Computed values

According to PBEsol on r2SCAN+rVV10 geometries, an unsupported ultrathin film of rutile-phase TiO2 (P42/mnm) consisting of 6 cation planes parallel to (110) (pristine surface) (remark: not checked against measurements) has a surface energy γ (mean of both faces) of 0.55 J m⁻² and an absolute vacuum-level difference between the two surfaces of 0.00 eV. At the LDA on r2SCAN+rVV10 geometries level, a free-standing (110) slab of polar orthorhombic (Pca21) ZrO2 with 8 cation layers (polar axis ∥ c, double-sided H2O adsorption at 1 per 37 Å² per face) (remark: the same calculation in r2SCAN+rVV10 missed its lab check) shows a surface energy γ (mean of both faces, relative to the crystal and free H2O at 0 K) of 0.77 J m⁻² and an adsorption energy per H2O relative to the bare film (negative if favorable) of -2.219 eV. According to RPBE//rev-vdW-DF2, the (10-12) face of VSi2 (space group P6_222, No. 180) (outer planes as cut: Si/Si2/Si/Si at depths of 0.0/0.4/0.9/1.2 Å) (remark: not checked against measurements) has a surface energy γ (at mid-range chemical potentials) of 1.93 J m⁻². At the one-shot HSE06 on r2SCAN+rVV10 orbitals and geometries level, a free-standing (011) slab of monoclinic (P21/c) HfO2 with 8 cation layers (biaxially strained by -1.5%, no adsorbates) (remark: not checked against measurements) shows a surface energy γ (mean of both faces, relative to the equally strained crystal) of 1.65 J m⁻², a relative energy (unstrained monoclinic P21/c bulk taken as zero) of 488.6 meV per cation and an energy of the equally strained parent crystal relative to the unstrained bulk monoclinic (P21/c) phase of 23.9 meV per cation. At the one-shot HSE06 on r2SCAN+rVV10 orbitals and geometries level, a free-standing (101) film of 5 cation layers cut from tetragonal (P42/nmc) Hf0.5Zr0.5O2 (indexed on a 3.6 × 3.6 × 5.2 Å cell, Hf and Zr in alternate planes, at -3% biaxial strain, bare) (remark: not checked against measurements) shows a surface energy γ (mean of both faces, relative to the equally strained crystal) of 1.14 J m⁻², a relative energy (unstrained monoclinic P21/c bulk taken as zero) of 414.3 meV per cation and an energy of the equally strained parent crystal relative to the unstrained bulk monoclinic (P21/c) phase of 111.4 meV per cation. At the one-shot HSE06 on r2SCAN+rVV10 orbitals and geometries level, a freestanding (0001)-oriented film of wurtzite ZnO (P63mc, 2 cation layers thick) (2×2 cell, adsorbates: OH⁻ (positive face) and H⁺ (negative face), coverage 2 per 36 Å² on each face) (remark: not checked against measurements) shows a surface energy γ (mean of both faces, relative to the crystal and free H2O at 0 K) of 0.42 J m⁻² and an E_rel (refs. bulk P63mc WZ and free H2O, 0 K) of 236.0 meV per cation. At the PBEsol on r2SCAN+rVV10 geometries level, an unsupported ultrathin film of rutile-phase GeO2 (P42/mnm) consisting of 10 cation planes parallel to (100) (pristine surface) (remark: not checked against measurements) shows a surface energy γ (mean of both faces) of 1.03 J m⁻², an energy difference ΔE relative to the bulk tetragonal rutile (P42/mnm) phase of 162.9 meV per cation and an absolute vacuum-level difference between the two surfaces of 0.00 eV. At the RPBE//rev-vdW-DF2 level, the (01-11) surface of Ni2Al3 (space group P-3m1) (outer planes as cut: Al/Al/Ni/Al at depths of 0.0/1.1/1.4/1.9 Å, axes: 4.0 × 4.0 × 4.9 Å) (remark: not checked against measurements) shows a surface energy γ (at mid-range chemical potentials) of 1.78 J m⁻². According to DFT-PBEsol, the (4 3 -3) surface of WSi2 (C11b structure, unreconstructed, vicinal to (110)) (remark: not checked against measurements) has a surface energy γ of 2.73 J m⁻². According to one-shot HSE06 on r2SCAN+rVV10 orbitals and geometries, an unsupported (001) thin film of β-phase (C2/m) Ga2O3 with a thickness of 6 cation layers (indexed using lattice parameters 12.2, 3.0 and 5.8 Å, 2×1 simulation cell, 2 H2O per 37 Å² added to each of the two surfaces) (remark: the same calculation in r2SCAN+rVV10 missed its lab check) has a surface energy γ (mean of both faces, relative to the crystal and free H2O at 0 K) of -0.18 J m⁻² and an adsorption energy per H2O relative to the bare film (negative if favorable) of -1.891 eV. According to RPBE on rescaled PBEsol geometries, the (335) face of NiSi2 (unreconstructed fluorite lattice, miscut from (111), terraces capped by a whole Si-Ni-Si triple layer, second most favourable edge in PBEsol with chemical potentials halfway between their limits, 5-coordinate Si as the most undercoordinated atom, 1 additional Si atom per repeat compared with the bulk and terraces) (remark: not checked against measurements) has a surface energy γ (chemical potentials midway between the pure elements' limits) of 1.16 J m⁻². At the DFT-PBEsol level, the (3 3 -1)-oriented surface of NiAl (space group Pm-3m, No. 221) (unreconstructed, vicinal to (110), most stable step-edge termination (PBEsol, mid-range chemical potentials), lowest-coordinated atom 7-fold Al, excess of 0.5 Al atoms per period relative to bulk plus terraces) (remark: not checked against measurements) shows a surface energy γ (chemical potentials midway between the pure elements' limits) of 1.98 J m⁻². According to LDA on r2SCAN+rVV10 geometries, a freestanding corundum-type Al2O3 (α phase, R-3c) nanosheet with (0001) faces and a thickness of 8 cation layers (1 adsorbed NH3 per face per 20 Å² surface unit cell, indices based on a 4.8 × 4.8 × 13.0 Å unit cell) (remark: not checked against measurements) has a surface energy γ (mean of both faces, relative to the crystal and free NH3 at 0 K) of 0.79 J m⁻², an E_rel (refs. bulk R-3c α phase and free NH3, 0 K) of 119.7 meV per cation and an adsorption energy per NH3 relative to the bare film (negative if favorable) of -1.513 eV. According to r2SCAN+rVV10 on rescaled PBEsol geometries, the (132) face of Rh (space group Fm-3m, No. 225) (non-reconstructed, misoriented from the (111) plane) (remark: not checked against measurements; run without spin, though a magnetic state lies lower) has a surface energy γ of 3.07 J m⁻². At the optB88-vdW//rev-vdW-DF2 level, the (110) face of Rh2Si (space group Pnma, No. 62) (outer planes as cut: Rh/Rh/Rh/Rh at depths of 0.0/0.4/0.6/1.0 Å, axes: 5.5 × 3.9 × 7.4 Å) (remark: not checked against measurements) shows a surface energy γ (at mid-range chemical potentials) of 2.54 J m⁻². According to optB88-vdW//rev-vdW-DF2, the (100) face of HfSi (space group Pnma, No. 62) (outer planes as cut: Si/Si/Hf/Hf at depths of 0.0/0.6/1.5/2.5 Å, axes: 6.9 × 3.8 × 5.2 Å) (remark: not checked against measurements) has a surface energy γ (at mid-range chemical potentials) of 2.04 J m⁻². According to optB88-vdW//rev-vdW-DF2, the (001) surface of IrSi (space group Pnma) (outer planes as cut: Ir/Si/Si/Ir at depths of 0.0/0.9/1.7/2.6 Å, axes: 5.6 × 3.3 × 6.3 Å) (remark: not checked against measurements) has a surface energy γ of 2.72 J m⁻². At the rev-vdW-DF2 level, the (011) face of TiSi2 (space group Fddd, No. 70) (outer planes as cut: Si2/Si2/Ti2/Si2 at depths of 0.0/1.0/2.0/3.0 Å, axes: 4.8 × 8.3 × 8.5 Å) (remark: not checked against measurements) shows a surface energy γ (at mid-range chemical potentials) of 2.08 J m⁻², a surface energy γ (Si-poor limit) of 2.13 J m⁻² and a surface energy γ (Si-rich limit) of 2.03 J m⁻². At the r2SCAN+rVV10//rev-vdW-DF2 level, the (110) face of CuAl (space group C2/m, No. 12) (outer planes as cut: Cu/Al/Cu/Al at depths of 0.0/0.2/0.6/1.0 Å, axes: 12.1 × 4.1 × 6.9 Å) (remark: not checked against measurements) shows a surface energy γ (at mid-range chemical potentials) of 1.92 J m⁻².